Simulation summary

Crystal  Space group  Case  Theory  Remark  Result
Si3GeC2  Cc  -  PBEsol  -  calculated energy band gap 0.00 eV
ScPb2TaO6  Pmm2  -2% uniaxial strain along [001]  PBE  doubtful  reciprocal of the direction-averaged inverse hole effective mass 0.576 m₀